{"compound": "type K Eu2Si2O7", "system": "151Eu Mössbauer parameters", "method": "r²SCAN", "mean isomer shift against EuF3 [mm/s]": 0.8}
{"compound": "Eu5Si3H", "space_group": "I422", "system": "151Eu Mössbauer spectrum", "method": "r²SCAN", "mean isomer shift against EuF3 [mm/s]": -7.2}